DFT results

BeSe in F-43m, in tension along [100], other stresses relaxed / r2SCAN (remark: past the first instability in r2SCAN) / length of the most stretched Be–Se bond at 45% tensile strain 2.575 Å / length of the most stretched Be–Se bond at 47.5% tensile strain 2.600 Å / length of the most stretched Be–Se bond at 50% tensile strain 2.625 Å / length of the most stretched Be–Se bond at 52.5% tensile strain 2.651 Å / length of the most stretched Be–Se bond at 55% tensile strain 2.675 Å / length of the most stretched Be–Se bond at 57.5% tensile strain 2.700 Å